First-principles data

formula, case, functional, remark, "E(+2/0) − E_V, with E_V of amorphous Y₂O₃ [eV]"
a-Y₂O₃/a-SiO₂ interface with a nearby oxygen vacancy, "1.7 Å deep in the a-Y₂O₃ layer measured from interface 1, bonded to 4 Y", DFT-r2SCAN, one site in one model; the glass itself may hold the carrier; not converged with the cell's size; a lower structure may be missing; the same calculation in HSE06 missed its lab check, 3.42